{"formula": "Ga2Te5", "sg": "I4/m", "case": "electrons", "xc": "r2SCAN + SOC", "remark": "The undoped crystal's own electrons and holes change the coefficient by 10 μV/K or more up to 10¹⁸ per cm³ at 900 K, and the second set's often at heavier doping and lower temperature too. Those values hang on the gap, and on giving electrons and holes the same relaxation time. r2SCAN usually makes a gap too narrow. HSE06 gives these bands a gap of 1.44 eV", "300 K Seebeck coefficient when doped to 1e+18 carriers per cubic centimeter [μV/K]": -440, "300 K Seebeck coefficient when doped to 1e+19 carriers per cubic centimeter [μV/K]": -251, "300 K Seebeck coefficient when doped to 1e+20 carriers per cubic centimeter [μV/K]": -107, "300 K Seebeck coefficient when doped to 1e+21 carriers per cubic centimeter [μV/K]": -49}
{"formula": "luzonite-type In0.25Ga0.75P", "case": "holes", "xc": "r2SCAN + SOC", "300 K Seebeck coefficient when doped to 1e+18 carriers per cubic centimeter [μV/K]": 520, "300 K Seebeck coefficient when doped to 1e+19 carriers per cubic centimeter [μV/K]": 326, "300 K Seebeck coefficient when doped to 1e+20 carriers per cubic centimeter [μV/K]": 158, "300 K Seebeck coefficient when doped to 1e+21 carriers per cubic centimeter [μV/K]": 46}
{"formula": "CuGeS7Y3", "sg": "P6_3", "case": "holes", "xc": "HSE06 + SOC", "300 K Seebeck coefficient when doped to 1e+18 carriers per cubic centimeter [μV/K]": 564, "300 K Seebeck coefficient when doped to 1e+19 carriers per cubic centimeter [μV/K]": 366, "300 K Seebeck coefficient when doped to 1e+20 carriers per cubic centimeter [μV/K]": 179, "300 K Seebeck coefficient when doped to 1e+21 carriers per cubic centimeter [μV/K]": 51}
{"formula": "TlGaSe2", "sg": "I4/mcm", "case": "holes", "xc": "HSE06 + SOC", "300 K Seebeck coefficient when doped to 1e+18 carriers per cubic centimeter [μV/K]": 487, "300 K Seebeck coefficient when doped to 1e+19 carriers per cubic centimeter [μV/K]": 290, "300 K Seebeck coefficient when doped to 1e+20 carriers per cubic centimeter [μV/K]": 107, "300 K Seebeck coefficient when doped to 1e+21 carriers per cubic centimeter [μV/K]": 21}